DFT results

Compound, Symmetry, Theory, Enthalpy of formation [eV per atom]
Ga4AsSb3, Pmm2, rMS-RPBEl, -0.17
RuSi2Al6, P-62m, PBEsol, -0.21
Hg2ZnSSe2, Imm2, r2SCAN+SOC, -0.47
LiBa2NTe, P4/mmm, PBEsol, -0.97